Simulation summary

Q: What does HISS give for W$_{2}$MoCo$_{3}$ (Pmm2, No. 25)?
A: The calculated band gap is 0.00 eV.

Q: What does PET-OMAD-S+D3(BJ) (machine-learned potential) give for Sr2GeO4 (Fddd) (+1.6% uniaxial strain along [100])?
A: The strain energy E$_{s}$ is 1.464 meV/atom and the σ (uniaxial, tension positive) is 1.890 GPa.